Simulation summary

TiWIr3Ni3 (Pmm2); PET-OMat-S (machine-learned potential); VRH shear modulus G 124.9 GPa; Young's modulus E in the Hill approximation 322.1 GPa; isotropic Poisson ratio (VRH) 0.290; longitudinal sound velocity v$_l$ (polycrystalline) 5.256 km/s; transverse acoustic velocity v$_T$ in polycrystalline form 2.860 km/s; θ$_D$ from elastic constants 400.1 K
α-Co (P6$_3$/mmc), under 15 GPa pressure; MEAM (force field) (remark: without LO-TO splitting); highest-frequency Γ mode without LO–TO splitting 311 cm^-1
O6 Sb1 Sn2 Ta1 (I4/m); PBE; lowest Γ-point phonon frequency excluding acoustic modes (imaginary reported as negative) -185.6 cm^-1
Cr1 N2 O2 Y2 (P$\bar{6}$m2), under 2.5 GPa pressure; PBE; magnetization M 0.22 μB per atom
Ag2 Nb1 O6 Ta1 (R3); PET-OMat-S (machine-learned potential); volume per atom 12.6 A^3/atom
Sr2NI (R-3m); HSE06@PBE; calculated band gap E$_g$ 2.98 eV
α-PbO2-type SnO$_2$ (Pbcn), +2% (010) biaxial strain; PBEsol (remark: doubtful); one-third of the trace of the high-frequency dielectric tensor 5.066; n$_∞$ (orientational average) 2.251 [expt.: unstrained SnO2 (P42/mnm): refractive index = 1.997 (at 589 nm); unstrained SnO2 (rutile, P42/mnm): electronic permittivity = 4 (directional average)]
GaAlNP (Pmm2); PET-MAD-S 1.6 (machine-learned potential); volume per atom 15.1 A^3/atom
beta-PdZn (P4/mmm), uniaxially strained by -1.6% along [001]; PET-MAD-S 1.6 (machine-learned potential) (remark: without LO-TO splitting); highest-frequency Γ mode without LO–TO splitting 199 cm^-1
Bi1 La1 O1 Se2 (P4/nmm); SevenNet-l3i5+D3(BJ) (machine-learned potential); volume per atom 24.5 A^3/atom
Ga1 In1 O3 (R32), (10$\bar{1}$0)-plane biaxial strain: +3%, cell clamped out of plane; LDA; calculated minimum vertical band gap 1.235 eV [expt.: unstrained Ga1 In1 O3 (β-Ga2O3 type, C2/m): band gap = 3.3 eV (approximate)]
Au3In (Pm-3m); rSCAN; DOS within ~0.2 eV of E$_F$ 0.286 states/eV per atom; average electron speed at the Fermi level 13.19 10⁵ m/s